Calculated properties

Q: What does r²SCAN give for Ba₂SrCaTi₄O₁₂ (I4/mmm) (remark: doubtful: it includes the strain energy of another functional's geometry)?
A: The ΔE_mix vs. P4/mmm BaSrTi₂O₆ and P4/mmm BaCaTi₂O₆ is 1.001 meV per atom.